Calculated properties

[rev-vdW-DF2] CHC(O)CH₂O* + O* → CHC(O)CHO* + OH* step on the (111) surface of Cu: C-H distance in the transition state (breaking bond) = 1.31 Å, H-O distance in the transition state (forming bond) = 1.33 Å, magnitude of the transition state's imaginary frequency (rigid slab) = 1308 cm-1, net Bader charge on the adsorbate in the transition state = -1.95 e, zero-point correction to the forward barrier = -0.18 eV